## MnPt2 (#12)
optPBE-vdW results
density of states within about 0.2 eV of the Fermi level: 0.740 states/eV per atom
largest spin moment on one atom: 3.688 μB

## InGa2 (I4/mmm), on the lattice of InSn2
HSE06 hybrid DFT results
remark: doubtful: it relaxed to a cell whose proportions differ from the given one's by over 8%
density of states within about 0.2 eV of the Fermi level: 0.445 states/eV per atom
mean Fermi velocity: 8.650 10⁵ m/s
elastic constant C11: 14.77 GPa
elastic constant C12: 3.45 GPa
elastic constant C13: 3.78 GPa
elastic constant C33: 9.43 GPa

## In2BSbAs2 (Imm2), +0.5% uniaxial strain along [100]
DFT-LDA results
density of states within about 0.2 eV of the Fermi level: 0.120 states/eV per atom

## Pd8Cd (#139)
r2SCAN meta-GGA results
density of states within about 0.2 eV of the Fermi level: 1.284 states/eV per atom

## Ti2PdNiSi4 (#6), uniaxial ε_[010] = -3.6%, ε⊥ = 0
rev-vdW-DF2 results
density of states within about 0.2 eV of the Fermi level: 0.395 states/eV per atom

## AgZn5Ga4 (R-3m)
HSE06 hybrid DFT results
density of states within about 0.2 eV of the Fermi level: 0.233 states/eV per atom

## MoPt7 (#187)
optB86b-vdW results
density of states within about 0.2 eV of the Fermi level: 1.318 states/eV per atom

## Fe8RuNi (#156)
r2SCAN meta-GGA results
density of states within about 0.2 eV of the Fermi level: 1.144 states/eV per atom
spin polarisation near the Fermi level: -64.58 %
largest spin moment on one atom: 2.907 μB

## Sc5IrIn4 (#123), (001) biaxial strain, ε = +0.5%
WC results
density of states within about 0.2 eV of the Fermi level: 0.827 states/eV per atom

## Co2AlSn2 (#164), (10-10) biaxial strain, ε = +2%
MGGAC results
density of states within about 0.2 eV of the Fermi level: 0.337 states/eV per atom

## Pb2Si2CGe3 (Cmm2), on the lattice of Sn2Si2CGe3
r2SCAN meta-GGA results
density of states within about 0.2 eV of the Fermi level: 0.221 states/eV per atom

## Sc5PSe4 (I4/m), at 8 GPa
DFT (PBEsol) results
density of states within about 0.2 eV of the Fermi level: 0.465 states/eV per atom

## Li4Ag3 (#139)
r2SCAN meta-GGA results
density of states within about 0.2 eV of the Fermi level: 0.293 states/eV per atom

## LaGaSn (P6/mmm)
r2SCAN meta-GGA results
density of states within about 0.2 eV of the Fermi level: 0.316 states/eV per atom

## Hf2GaN (#166), ε_[11-20] = -1.5%, uniaxial
r2SCAN meta-GGA results
density of states within about 0.2 eV of the Fermi level: 0.335 states/eV per atom
mean Fermi velocity: 5.614 10⁵ m/s
energy relative to the unstrained cell: 2.828 meV/atom
uniaxial stress, positive in tension: -3.832 GPa

## Ti3NbCN2 (#44)
r2SCAN meta-GGA results
density of states within about 0.2 eV of the Fermi level: 0.554 states/eV per atom

## Zr2Au4Zn3 (#12)
DFT (PBEsol) results
density of states within about 0.2 eV of the Fermi level: 0.428 states/eV per atom

## ScPd2 (Fd-3m)
TPSS results
density of states within about 0.2 eV of the Fermi level: 0.719 states/eV per atom

## delta-AuSn (#194), (0001) biaxial strain, ε = +1%
DFT (PBEsol) results
density of states within about 0.2 eV of the Fermi level: 0.332 states/eV per atom
mean Fermi velocity: 11.49 10⁵ m/s
energy relative to the unstrained cell: 2.001 meV/atom
mean in-plane stress, positive in tension: 1.571 GPa

## YPd5Al4 (#123)
rev-vdW-DF2 results
remark: doubtful
density of states within about 0.2 eV of the Fermi level: 0.398 states/eV per atom

## BaCuSO (#47), ε_[001] = -1.5%, uniaxial
AM05 results
density of states within about 0.2 eV of the Fermi level: 0.413 states/eV per atom
mean Fermi velocity: 4.370 10⁵ m/s

## Ba2PtNi3 (#166)
DFT (PBEsol) results
density of states within about 0.2 eV of the Fermi level: 0.498 states/eV per atom
shear modulus (Hill average): 30.46 GPa
Young's modulus (Hill average): 82.50 GPa
elastic constant C11: 133.3 GPa
elastic constant C12: 70.02 GPa
elastic constant C13: 74.52 GPa

## RuBi2 (#58)
DFT (PBEsol) results
density of states within about 0.2 eV of the Fermi level: 0.247 states/eV per atom
shear modulus (Hill average): 59.69 GPa
Young's modulus (Hill average): 150.9 GPa
energy relative to the C2/m structure: -17.94 meV/atom
Poisson's ratio (Hill average): 0.264
longitudinal speed of sound in a polycrystal: 3.901 km/s

## CoZn6Pd (#123)
LDA (VWN) results
density of states within about 0.2 eV of the Fermi level: 0.507 states/eV per atom

## Zr2Ti2Ag (#65)
optB88-vdW results
density of states within about 0.2 eV of the Fermi level: 1.147 states/eV per atom

## Hf2MnIr2NiAl2 (#115)
r2SCAN meta-GGA results
density of states within about 0.2 eV of the Fermi level: 0.439 states/eV per atom
shear modulus (Hill average): 86.20 GPa
Young's modulus (Hill average): 226.9 GPa
elastic constant C11: 337.5 GPa
elastic constant C12: 117.7 GPa
elastic constant C13: 164.3 GPa

## Ti3Mo4 (#139), under 5 GPa pressure
DFT (PBEsol) results
density of states within about 0.2 eV of the Fermi level: 1.050 states/eV per atom

## Ag2CoAl3 (#123)
WC results
density of states within about 0.2 eV of the Fermi level: 0.343 states/eV per atom
spin polarisation near the Fermi level: -23.49 %
largest spin moment on one atom: 0.515 μB

## ZrTi2Si2 (P4/mbm), -3% uniaxial strain along [001]
r2SCAN+rVV10 results
density of states within about 0.2 eV of the Fermi level: 0.722 states/eV per atom

## Ni5CdP (#123), cell parameters taken from Ni5InP
r2SCAN meta-GGA results
density of states within about 0.2 eV of the Fermi level: 0.876 states/eV per atom
shear modulus (Hill average): 68.23 GPa
Young's modulus (Hill average): 181.7 GPa
elastic constant C11: 247.8 GPa
elastic constant C12: 160.4 GPa
elastic constant C13: 135.7 GPa

## CoNi2Si4 (#166)
r2SCAN meta-GGA results
density of states within about 0.2 eV of the Fermi level: 0.371 states/eV per atom

## Nb3Ru (#63)
r2SCAN+rVV10 results
density of states within about 0.2 eV of the Fermi level: 0.570 states/eV per atom